First-principles data

## BaFeMo2O8 [C2/m, no. 12]
r2SCAN+U shifted to the HSE06 gap results
computed onset energy in excess of the band gap Eg: 0.13 eV
photon energy at which the direct absorption coefficient reaches 10 μm⁻¹: 2.95 eV
direct absorption coefficient at 589 nm: 0.00 per μm
ideal solar cell efficiency for a 0.5 μm thick absorber with direct absorption only: 10.4 %

## GeI2 [P63mc]
r2SCAN+rVV10 shifted to the HSE06 gap results
computed onset energy in excess of the band gap Eg: 0.23 eV
photon energy at which the direct absorption coefficient reaches 10 μm⁻¹: 3.06 eV
direct absorption coefficient at 589 nm: 0.00 per μm
ideal solar cell efficiency for a 0.5 μm thick absorber with direct absorption only: 7.4 %